Calculated properties

the free ion's multiplets predicts that CaEuNH (No. 166) has an effective magnetic moment of the free f ion at 300 K of 7.9 μ_B.
the free ion's multiplets predicts that LaYbSb (No. 139) has an effective magnetic moment of the free f ion at 300 K of 0.00 μ_B.